Simulation summary

Q: What does PBEsol give for Ga6NP5 (No. 21)?
A: The calculated lowest direct bandgap is 0.674 eV.

Task: estimate the PET-MAD-S 1.6 (machine-learned potential) result for N4NbTi2Zr (No. 65).
Answer: ΔEf -1.74 eV/atom